DFT results

Crystal, Case, Method, Distance from the La centre to the nearest ligand C atom [Å], Largest La–C separation between centre and ligand [Å], d(La–S) [Å], Cp–La–Cp bond angle [°], Smallest Cp–La–S bond angle [°], Widest angle at lanthanum between a cyclopentadienyl ring centroid and sulfur [°]
gaseous LaCp2(SH)⁻, "doublet, anion of: bis(cyclopentadienyl)(sulfanyl)lanthanum", ωB97X-D3(BJ), 2.777, 2.840, 2.800, 127, 105, 109